NaBiHf2O6 [R3] by r2SCAN+D3(BJ)-ATM => mean electronic relative permittivity 4.614, long-wavelength refractive index (mean over directions) 2.148, birefringence (extraordinary less ordinary index) -0.082
cadmium selenide [P42/mnm] by r2SCAN+D3(BJ)-ATM (remark: doubtful) => static permittivity 9.2; vs expt.: CdSe (P63mc): static permittivity = 9.7
Zr5Hg [P4/mmm] by TPSS => energy of formation -0.09 eV/atom
InAlS3 [C2/m] by r2SCAN+D3(BJ) => lowest optical phonon at the zone centre (negative if imaginary) 49.37 cm⁻¹
ordered CsHgBrI0.5Cl1.5 [Pm] by hybrid DFT (HSE06) => calculated band gap 3.28 eV
SrAg2GaSn [Imm2] by DFT (r2SCAN) => lowest optical phonon at the zone centre (negative if imaginary) 54.78 cm⁻¹
Pt7Ni [Fm-3m] by MEAM (force field) (remark: without LO-TO splitting) => top optical phonon 204 cm-1
PtSi2 [Fm-3m] by DFT-PBEsol => density of states within about 0.4 eV of the Fermi level 0.314 states/eV per atom
ZnNb2B6 [P6/mmm] by hybrid DFT (HSE06) => density of states within about 0.2 eV of the Fermi level 0.159 states/eV per atom, shear modulus (Hill average) 197.9 GPa, Young's modulus (Hill average) 475.8 GPa, elastic constant C11 588.8 GPa, elastic constant C12 131.3 GPa, elastic constant C13 125.4 GPa
YAgAl [P-62m], cell parameters taken from YCuAl by DFT-PBEsol => calculated band gap 0.00 eV
bismuth niobate [Cm] by DFT (r2SCAN) => static permittivity 18.7; vs expt.: BiNbO4 (phase not stated): static permittivity = 43 (ceramic, at microwave frequency, Nb may be partly substituted by V)
Ba2CaTe3 [P-3m1] by SCAN+rVV10 => hole mass (harmonic mean over directions) 0.412 m_e